Simulation summary

| crystal | symmetry | case | method | remark | result |
|---|---|---|---|---|---|
| polar orthorhombic HfO2 (space group 29) with cation-site Sc at 12.5% and compensating O vacancies on 3.12% of the O sublattice | - | ε = -2% (biaxial), (001) film, Hf28Sc4O62 SQS supercell, uniform P reversal, oxygen moving across the cation planes via a Pbcm structure | r2SCAN+rVV10 | includes an atom's hop to another site | saddle-point volume per cation site 32.08 Å^3; theoretical bandgap energy (at the transition state) 4.0 eV |
| hydroxylated α-Al2O3(0001) slab carrying 15.3 bridging OH groups per square nanometer of surface | - | C atom (in a molecule with no bond to the surface; bonded to 4 C; C-C 1.53 to 1.54 Å) of intact adsorbed 2,2,6,6-tetramethyl-3,5-heptanedione (enol), surface coverage 0.73 nm⁻² | r2SCAN+rVV10 | - | Δz above the uppermost heavy atom of the adsorbate-free surface 3.8 Å |
| w-aluminium nitride | - | Zr_Al, charge state -1, 2 unpaired electrons, free-carrier scattering neglected, defect concentration 1 × 10²⁰ cm⁻³, directionally averaged | PBEsol (partly with r2SCAN force constants) + T-matrix and Boltzmann transport | the same calculation in r2SCAN missed its lab check on dopants that give free carriers; the defect's scattering is probably a little low; leaves out scattering by the defect's spin or reorientation; from a small supercell, whose images affect the defect strongly | lattice thermal conductivity κL at 300 K for a boundary mean free path of 20 nm 24.7 W/m·K; lattice thermal conductivity κL at 300 K for a boundary mean free path of 100 nm 45.1 W/m·K; lattice thermal conductivity κL at 300 K for a boundary mean free path of 1000 nm 67.0 W/m·K |
| zinc-blende ZnS | F-43m | V_S, N↑ − N↓ equivalent to 1 μB at q = +1 and 0 μB at q = 0 | HSE06 + one-dimensional multiphonon theory | one charge is never the lowest (negative U); one vibration describes it poorly; other routes probably dominate; such values missed their lab check badly, and real capture can be far faster | σn(T = 300 K) for direct multiphonon capture of an electron at a defect of charge +1 5.5e-16 cm²; σn(T = 150 K) for direct multiphonon capture of an electron at a defect of charge +1 3.3e-18 cm²; σn(T = 450 K) for direct multiphonon capture of an electron at a defect of charge +1 5.5e-15 cm²; direct multiphonon electron capture coefficient at 300 K for the defect in charge state +1 1.4e-08 cm³/s; apparent activation energy for thermally activated electron capture, from σn(T) near 300 K, capture at charge +1 0.17 eV; direct NMP hole capture cross section, 300 K, charge state 0 2.4e-15 cm² |
| N2H4* + F* → NH2NH* + HF* on HfN(100) (Hf/N termination) | - | - | harmonic transition-state theory on optB88-vdW//rev-vdW-DF2 | the same calculation in rev-vdW-DF2 missed its lab check on barriers; freeing the products takes more than this barrier; a lower minimum lies just before the saddle; probably too high; no saddle, and the path may rise further; a reactant or product has no intact minimum | log10 of the forward rate constant in s⁻¹ at 200 °C, per site at unit coverages -0.9; log10 of the forward rate constant in s⁻¹ at 300 °C, per site at unit coverages 1.7; log10 of the forward rate constant in s⁻¹ at 400 °C, per site at unit coverages 3.6 |
| single B atom inserted into amorphous TiSi | - | in one cell, at the most stable site, with nearby atoms Si 2.11, Si 2.15, Si 2.19, Ti 2.30, Ti 2.32, Si 2.37, Ti 2.39, Ti 2.47, Ti 2.77 Å away, without zero-point energy | r²SCAN | not checked against measurements; a learned potential made the glass | dissolution energy at the most stable site, per atom, with α-rhombohedral B as reference -0.80 eV |
| amorphous In-Ga-Zn-O (In:Ga:Zn = 5:1:6) | - | O atom (bonded to 2 In and 1 Zn; to 3 In and 1 Zn without the defect; 2.84 Å from the defect) at an O vacancy (charge +2; the missing O was bonded to 1 In and 2 Zn; nearest metals In at 2.2 Å, Zn at 2.7 Å, Zn at 2.8 Å, Zn at 2.8 Å and Zn at 3.0 Å) | r²SCAN | not checked against measurements; a learned potential made the glass; includes a lasting rearrangement of the glass; without the cell's charged background, about 0.2 eV higher per unit of positive charge; with the core hole its sign may differ | O 1s BE shift (initial state only) vs. mean O BE of the defect-free film 0.04 eV; O 1s binding energy shift in the initial-state approximation, relative to the same atom without the defect -0.04 eV |
| OH-covered β-Ga2O3(010) (terminal hydroxyl density 5.8 nm⁻², bridging hydroxyl density 5.8 nm⁻²) | - | C atom (in C2H3O2; bonded to 2 O and C) of the adsorbed product of the step OH* + AcOH → OAc* + H2O, surface coverage 0.73 nm⁻² | r2SCAN+rVV10 | the product may have lower forms | min. C-O bond distance 1.26 Å; largest bonded C–O distance 1.29 Å; d(C–C) 1.49 Å; Δz above the uppermost heavy atom of the adsorbate-free surface 0.5 Å |